(111)-oriented TiN with one NH on every N site of the next growth layer, surface Ti atom (bonded to 3 N, and to O of the adsorbate; 0.7 Å above the adsorbate-free surface's top heavy atom) beside reacted H2O2 (split into O (on Ti) and H2O (with no bond to the surface)), coverage 1.08 per nm² by RPBE ΔSCF on r2SCAN+rVV10 geometries (remark: its lab check passed, but had no case like this; an idealized termination; other products may be lower) → Ti 2p3/2 binding energy shift relative to the substrate peak 0.48 eV